Calculated properties

When CdHgZnTe3 (space group Imm2) is calculated with HSE06, the calculated direct band gap is 1.072 eV.
When GaAlIn2B2N6 (space group P1) (4.5 GPa) is calculated with HSE06, the calculated direct band gap is 3.292 eV.
We ran HSE12s on InPO4 (space group I-4) and found that its calculated direct band gap is 6.013 eV.
When MgCd3Te4 (space group P-43m) is calculated with AM05, the calculated direct band gap is 1.094 eV.